Simulation summary

* hexagonal PtPdGe (P63mc, no. 186): r2SCAN V/N 16.0 Å3/atom